crystal, system, functional, remark, result
amorphous 1:3:2 indium-gallium-zinc oxide, "Ga atom (bonded to 4 O; 3.61 Å from the defect) at an O vacancy holding one H (charge -1; as H on metal; the missing O was bonded to 2 Ga and 2 Zn; nearest metals Ga at 1.8 Å, Zn at 2.2 Å, Ga at 2.4 Å, Zn at 3.3 Å and Ga at 3.6 Å)", LAK on r²SCAN geometries, "such values missed their lab check; a learned potential made the glass; metals trap two of the electrons, and in HSE06 such forms are almost never as stable as charge +1", ⁷¹Ga quadrupole coupling constant (C_Q) -19.7 MHz
amorphous In-Ga mixed oxide with a molar In-to-Ga ratio of 1:2, "Ga atom (bonded to 4 O; 3.64 Å from the defect) at an O vacancy (charge 0; the missing O was bonded to 1 In and 2 Ga; nearest metals Ga at 1.2 Å, In at 2.2 Å, Ga at 2.6 Å, Ga at 2.8 Å and Ga at 3.5 Å)", LAK on r²SCAN geometries, such values missed their lab check; a learned potential made the glass, ⁷¹Ga quadrupole coupling constant (C_Q) -20.7 MHz
amorphous 2:3:1 indium-gallium-zinc oxide, "Ga atom (neighbours O at 1.88, 1.92, 1.94 and 2.00 Å; H at 1.61 Å; nearest metal Ga at 2.99 Å; 1.61 Å from the defect) at an O vacancy holding one H (charge -1; as H on metal; the missing O was bonded to 1 In, 2 Ga and 1 Zn; nearest metals In at 1.6 Å, Ga at 2.0 Å, Ga at 2.1 Å, Zn at 2.7 Å and Ga at 3.5 Å)", DFT (r2SCAN), "such values missed their lab check; a learned potential made the glass; it may ionize in a larger cell; metals trap two of the electrons, and in HSE06 such forms are almost never as stable as charge +1", ⁷¹Ga quadrupole coupling constant (C_Q) 24.9 MHz; asymmetry parameter of the nuclear quadrupole interaction 0.86
amorphous In-Ga-Zn oxide (In:Ga:Zn = 1:2:1), "Ga atom (bonded to 4 O; 3.33 Å from the defect) at interstitial H (charge -1; as a hydroxyl; nearest metals Ga at 2.4 Å, Ga at 2.5 Å, In at 3.1 Å, Ga at 3.3 Å and Ga at 3.3 Å)", HSE06 on r²SCAN geometries, "such values missed their lab check; a learned potential made the glass; metals trap two of the electrons, and in HSE06 such forms are almost never as stable as charge +1; includes a lasting rearrangement of the glass", ⁷¹Ga quadrupole coupling constant (C_Q) 17.3 MHz
amorphous Ga-Zn oxide (Ga:Zn = 2:1), "Ga atom (neighbours O at 1.88, 1.90, 1.97 and 2.01 Å; H at 1.65 Å; nearest metal Ga at 2.94 Å; 1.65 Å from the defect) at an O vacancy holding one H (charge +1; as H on metal; the missing O was bonded to 2 Ga and 1 Zn; nearest metals Zn at 1.7 Å, Ga at 1.8 Å, Ga at 3.1 Å, Ga at 3.3 Å and Ga at 3.3 Å)", DFT (r2SCAN), such values missed their lab check; a learned potential made the glass, ⁷¹Ga quadrupole coupling constant (C_Q) -10.2 MHz; asymmetry parameter of the nuclear quadrupole interaction 0.58
amorphous InGaZnO4 generated with a cooling rate of 3 K/ps, "Ga atom (bonded to 4 O; 3.57 Å from the defect) at an O vacancy with one H 3.6 Å away (charge -1; as H on metal; the missing O was bonded to 2 In and 1 Zn; the metals nearest to the vacant site are Zn at 1.4 Å, Ga at 1.5 Å, In at 2.4 Å, Zn at 2.9 Å and Zn at 3.5 Å)", DFT (r2SCAN), "such values missed their lab check; a learned potential made the glass; metals trap two of the electrons, and in HSE06 such forms are almost never as stable as charge +1", ⁷¹Ga quadrupole coupling constant (C_Q) -28.5 MHz; asymmetry parameter of the nuclear quadrupole interaction 0.74
amorphous Ga-Zn mixed oxide with a molar Ga-to-Zn ratio of 5:1, "Ga atom (with a share of the trapped electrons; neighbours O at 1.90, 1.94 and 1.95 Å; H at 2.07 Å; nearest metal Ga at 2.57 Å; 1.61 Å from the defect) at an O vacancy holding one H (charge -1; as H on metal; the missing O was bonded to 3 Ga; nearest metals Ga at 1.6 Å, Ga at 1.7 Å, Ga at 2.2 Å, Ga at 3.2 Å and Ga at 3.3 Å)", LAK on r²SCAN geometries, such values missed their lab check; a learned potential made the glass; metals trap two of the electrons, ⁷¹Ga quadrupole coupling constant (C_Q) -22.4 MHz; asymmetry parameter of the nuclear quadrupole interaction 0.78
amorphous In-Ga mixed oxide with a molar In-to-Ga ratio of 1:5, "Ga atom (bonded to 4 O at 1.82 to 1.94 Å), defect-free, quenched sample 8", r²SCAN with semicore states, such values missed their lab check; a learned potential made the glass, ⁷¹Ga quadrupole coupling constant (C_Q) 16.2 MHz
Ga2O3 with an amorphous structure, "Ga atom (bonded to 5 O; 2.96 Å from the defect) at interstitial H (charge -1; as H on metal; nearest metals Ga at 1.6 Å, Ga at 2.8 Å, Ga at 2.9 Å, Ga at 3.0 Å and Ga at 3.2 Å)", HSE06 on r²SCAN geometries, such values missed their lab check; a learned potential made the glass; usually not the lowest form at this charge, ⁷¹Ga quadrupole coupling constant (C_Q) -15.2 MHz
amorphous 1:3:6 indium-gallium-zinc oxide, "Ga atom (bonded to 4 O; 3.96 Å from the defect) at an O vacancy holding one H (charge -1; as H on metal; the missing O was bonded to 1 Ga and 3 Zn; nearest metals Zn at 1.9 Å, Zn at 2.0 Å, Ga at 2.1 Å, Zn at 2.7 Å and Ga at 2.8 Å)", DFT (r2SCAN), "such values missed their lab check; a learned potential made the glass; metals trap two of the electrons, and in HSE06 such forms are almost never as stable as charge +1", ⁷¹Ga quadrupole coupling constant (C_Q) 21.0 MHz; asymmetry parameter of the nuclear quadrupole interaction 0.24
amorphous Ga-Zn mixed oxide with a molar Ga-to-Zn ratio of 1:2, "Ga atom (bonded to 4 O; 3.90 Å from the defect) at an O vacancy holding one H (charge -1; as H on metal; the missing O was bonded to 1 Ga and 2 Zn; nearest metals Zn at 1.3 Å, Zn at 2.0 Å, Ga at 2.7 Å, Ga at 3.2 Å and Ga at 3.4 Å)", DFT (r2SCAN), "such values missed their lab check; a learned potential made the glass; metals trap two of the electrons, and in HSE06 such forms are almost never as stable as charge +1", ⁷¹Ga quadrupole coupling constant (C_Q) 10.2 MHz; asymmetry parameter of the nuclear quadrupole interaction 0.87
amorphous 3:2:1 indium-gallium-zinc oxide, "Ga atom (bonded to 4 O at 1.82 to 1.92 Å), defect-free, quenched sample 7", LAK on r²SCAN geometries, such values missed their lab check; a learned potential made the glass, ⁷¹Ga quadrupole coupling constant (C_Q) 20.5 MHz
amorphous In-Ga mixed oxide with a molar In-to-Ga ratio of 1:1, "Ga atom (bonded to 4 O at 1.79 to 1.89 Å), defect-free, quenched sample 8", r²SCAN with semicore states, such values missed their lab check; a learned potential made the glass, ⁷¹Ga quadrupole coupling constant (C_Q) -19.2 MHz
amorphous Ga-Zn mixed oxide with a molar Ga-to-Zn ratio of 1:1, "Ga atom (bonded to 4 O; 3.84 Å from the defect) at interstitial H (charge +1; as a hydroxyl; nearest metals Ga at 2.4 Å, Zn at 2.6 Å, Ga at 3.2 Å, Zn at 3.4 Å and Zn at 3.6 Å)", HSE06 on r²SCAN geometries, "such values missed their lab check; a learned potential made the glass; includes a lasting rearrangement of the glass; the sign means little, as η is near 1", ⁷¹Ga quadrupole coupling constant (C_Q) 5.9 MHz
amorphous 3:1:2 indium-gallium-zinc oxide, "Ga atom (bonded to 4 O; 2.58 Å from the defect) at an O vacancy holding two H (charge +2; as one H on metal and a hydroxyl; the missing O was bonded to 1 In and 2 Zn; nearest metals Zn at 1.9 Å, Zn at 2.0 Å, In at 2.1 Å, In at 3.3 Å and Ga at 3.4 Å)", DFT (r2SCAN), "such values missed their lab check; a learned potential made the glass; the sign means little, as η is near 1", ⁷¹Ga quadrupole coupling constant (C_Q) 10.9 MHz; asymmetry parameter of the nuclear quadrupole interaction 0.90
amorphous 2:1:3 indium-gallium-zinc oxide, "Ga atom (bonded to 4 O; 3.77 Å from the defect) at an O vacancy with one H 3.7 Å away (charge +1; as H on metal; the missing O was bonded to 3 In and 2 Zn; the metals nearest to the vacant site are Zn at 2.2 Å, In at 2.2 Å, In at 2.3 Å, In at 2.5 Å and Zn at 2.5 Å)", DFT (r2SCAN), such values missed their lab check; a learned potential made the glass, ⁷¹Ga quadrupole coupling constant (C_Q) 17.3 MHz; asymmetry parameter of the nuclear quadrupole interaction 0.71
amorphous Ga-Zn oxide (Ga:Zn = 1:5), "Ga atom (bonded to 5 O at 1.89 to 2.11 Å), defect-free, quenched sample 6", r²SCAN with semicore states, "such values missed their lab check; a learned potential made the glass; the sign means little, as η is near 1", ⁷¹Ga quadrupole coupling constant (C_Q) -25.5 MHz
amorphous 1:4:1 indium-gallium-zinc oxide, "Ga atom (bonded to 4 O; 3.02 Å from the defect) at interstitial H (charge +1; as a hydroxyl; nearest metals Ga at 2.3 Å, Zn at 2.4 Å, Zn at 2.4 Å, Ga at 2.7 Å and Ga at 3.0 Å)", DFT (r2SCAN), such values missed their lab check; a learned potential made the glass, ⁷¹Ga quadrupole coupling constant (C_Q) -19.3 MHz; asymmetry parameter of the nuclear quadrupole interaction 0.53
amorphous In-Ga mixed oxide with a molar In-to-Ga ratio of 3:1, "Ga atom (bonded to 4 O; 2.45 Å from the defect) at interstitial H (charge +1; as a hydroxyl; nearest metals Ga at 2.5 Å, In at 2.5 Å, In at 2.6 Å, In at 2.6 Å and In at 3.1 Å)", HSE06 on r²SCAN geometries, such values missed their lab check; a learned potential made the glass, ⁷¹Ga quadrupole coupling constant (C_Q) 22.8 MHz
amorphous 5:1:3 indium-gallium-zinc oxide, "Ga atom (bonded to 4 O; 3.15 Å from the defect) at an O vacancy (charge +2; the missing O was bonded to 2 In and 2 Zn; nearest metals Zn at 1.8 Å, Zn at 2.0 Å, In at 2.4 Å, In at 2.4 Å and Ga at 3.1 Å)", DFT (r2SCAN), such values missed their lab check; a learned potential made the glass; includes a lasting rearrangement of the glass, ⁷¹Ga quadrupole coupling constant (C_Q) 21.4 MHz; asymmetry parameter of the nuclear quadrupole interaction 0.16